{"compound": "CaSnBr4", "space_group": "No. 12", "system": "neutral calcium self-interstitial, 36-atom supercell", "method": "DFT-HSE06", "calculated energy gap between occupied and unoccupied states [eV]": 1.680}